First-principles data

Q: What does hybrid DFT (HSE06) give for ScInAl2O6 (R3) (remark: doubtful: it includes the strain energy of another functional's geometry)?
A: The energy of mixing from ScAlO3 and InAlO3 in the R3c structure is 3.289 meV/atom.